Calculations on a Ni$_{2}$La$_{2}$Ca(110) slab in Cmmm (thickness t = 12.1 Å) with r2SCAN+rVV10 yield a surface energy γ of 1.02 J/m2. Calculations on Sn$_{2}$CoCu$_{4}$S$_{7}$ in C2 with hybrid DFT (HSE06) (remark: not the ground state) yield a net spin moment of 0.21 μB/atom. With DFT (r2SCAN), we obtain for a Cd$_{2}$MgSe$_{3}$(10$\bar{1}$0) slab in P$\bar{3}$m1 (thickness t = 13.7 Å) a surface energy γ of 0.66 J/m2. Calculations on the point defect Al$_{\mathrm{i}}$ (q = 0) in ReO3-type AlF$_{3}$ (64-atom supercell) with DFT-PBEsol yield a computed energy gap between occupied and unoccupied states of 0.000 eV. Calculations on a sheet of Bi3Sb3S2Te7 in P1 (1 layer) with HSE06+D3 (remark: doubtful) yield an ionization potential (IP) of 5.49 eV. With vdW-DF-C09, we obtain for the point defect Sc$_{\mathrm{Ca}}$ in PdCaF$_{4}$ in I4/mcm (1 out of 4) (remark: doubtful: the moment doesn't fit the electron count, so bands are partly filled on this k-mesh) a total spin magnetic moment of the cell of 0.879 μ_B and a largest single-site spin moment (m$_{max}$) of 0.209 μ_B. Calculations on the (11-20) surface of Au2Zn3 in P-3m1 (8.6 Å film) with DFT (r2SCAN) (remark: doubtful) yield a near-Fermi-level density of states (DOS, window half-width ≈ 0.2 eV) of 0.292 states/eV per atom. With mBEEF, we obtain for the point defect V$_{\mathrm{Si}}$ (q = 0) (site 4 of 4) in ordered Sn$_{0.2}$Si$_{0.8}$ in Imma (50-site supercell, μ_Si at the Si-rich limit) (remark: doubtful: it includes the strain energy of another functional's geometry) a ΔE$_{f}$ of 2.48 eV. Calculations on the point defect Nb$_{\mathrm{Ti}}$ (site 2 of 3) in Cu$_{3}$Ti$_{5}$ in P4/mmm (1 out of 20) with DFT (LDA) yield a near-Fermi-level density of states (DOS, window half-width ≈ 0.4 eV) of 1.006 states/eV per atom. With DFT-PBEsol, we obtain for Ag$_{8}$SbP$_{2}$ in C2/m a formation enthalpy of 0.11 eV per atom. With DFT (LDA), we obtain for the point defect V$_{\mathrm{Ge}}$ (q = 0) (site 2 of 4) in SnSi$_{5}$C$_{2}$Ge$_{4}$ in P1 (24-atom supercell) a near-Fermi-level density of states (DOS, window half-width ≈ 0.4 eV) of 0.223 states/eV per atom. With hybrid DFT (HSE06), we obtain for the point defect Zn$_{\mathrm{Li}}$ (site 2 of 2) in HfCaLi$_{2}$F$_{8}$ in I$\bar{4}$ (1 out of 4) an energy of substitution of 5.12 eV. Calculations on a film with its surfaces parallel to the (11$\bar{2}$0) planes of CuKCl$_{2}$ (slab thickness of about 10 Å, surface indexed in the ordered cell) with hybrid DFT (HSE06) yield an ionization potential (IP) of 6.52 eV. Calculations on the point defect In$_{\mathrm{As}}$ (q = 0) in Ga$_{3}$InAs$_{2}$Sb$_{2}$ in C2 (32-atom cell, chemical potentials of the pure elements) with optPBE-vdW (remark: doubtful: it includes the strain energy of another functional's geometry) yield a ΔE$_{f}$ of 1.77 eV. Calculations on the point defect Sc$_{\mathrm{Cd}}$ in CdAs$_{2}$ in I4$_{1}$22 (1 out of 8) with DFT (LDA) (remark: doubtful: it includes the strain energy of another functional's geometry) yield an energy of substitution of -0.92 eV. Calculations on Mn$_{3}$ZrHfGe$_{4}$ in Fmm2 with DFT-PBEsol yield a density ρ of 8.978 g/cm3, an average distance from each atom to its closest neighbor of 2.522 Å, a lattice parameter a of 5.077 Å, a b-axis length of 8.814 Å, a lattice constant c of 11.99 Å and an average distance from Hf to its 15 nearest neighbors of 2.972 Å.